Simulation summary

Task: estimate the PBEsol on HSE06 geometries result for Hf on Zr's site next to Y on Zr's site in monoclinic ZrO2 (P21/c) (charge +1, spin 1, about C1 symmetry, nucleus: O with 2 Zr at 2.12 to 2.14 Å, 1 O at 2.26 Å and 1 Y at 2.26 Å, 2.65 Å from the atom with the most spin).
Answer: isotropic hyperfine parameter a for ¹⁷O -21.3 MHz, anisotropic ¹⁷O hyperfine coupling constant b (A∥ = a + 2b) -31.9 MHz, ¹⁷O quadrupole coupling constant -7.35 MHz and spin density integrated over the atom's Voronoi cell 0.423 electrons

Task: estimate the DD-PBE0 on HSE06 geometries result for lanthanum incorporated on the aluminum sublattice neighboring gallium incorporated on the aluminum sublattice in corundum (Al2O3) (charge +2, spin 1, about C1 symmetry, nucleus: O with 3 Al at 1.86 to 1.95 Å, 1 O at 2.11 Å and 1 La at 2.23 Å, 5.31 Å from the atom with the most spin).
Answer: isotropic hyperfine parameter a for ¹⁷O -38.5 MHz, anisotropic ¹⁷O hyperfine coupling constant b (A∥ = a + 2b) -28.3 MHz, ¹⁷O quadrupole coupling constant -4.92 MHz and spin density integrated over the atom's Voronoi cell 0.328 electrons

Task: estimate the DD-PBE0 on HSE06 geometries result for tungsten incorporated on the hafnium sublattice neighboring calcium incorporated on the hafnium sublattice in monoclinic HfO2 (charge -2, spin 1, about C1 symmetry, nucleus: O with 1 W at 1.97 Å, 1 Hf at 2.00 Å and 1 Ca at 2.34 Å, 1.97 Å from the atom with the most spin).
Answer: isotropic hyperfine parameter a for ¹⁷O 0.77 MHz, anisotropic ¹⁷O hyperfine coupling constant b (A∥ = a + 2b) -2.87 MHz, ¹⁷O quadrupole coupling constant -2.81 MHz and spin density integrated over the atom's Voronoi cell 0.070 electrons

Q: What does DD-PBE0 on HSE06 geometries give for a missing hafnium atom neighboring tungsten incorporated on the hafnium sublattice in hafnium zirconium oxide HfZrO4 (Pc) (polar orthorhombic phase, Hf and Zr in alternate (001) planes, charge -3, spin 1/2, about C1 symmetry, nucleus: O with 1 W at 2.07 Å, 2 Zr at 2.16 to 2.35 Å and 1 Hf at 2.29 Å, 2.07 Å from the atom with the most spin)?
A: The isotropic hyperfine parameter a for ¹⁷O is 1.05 MHz, the anisotropic ¹⁷O hyperfine coupling constant b (A∥ = a + 2b) is -4.83 MHz, the ¹⁷O quadrupole coupling constant is -2.05 MHz and the spin density integrated over the atom's Voronoi cell is 0.040 electrons.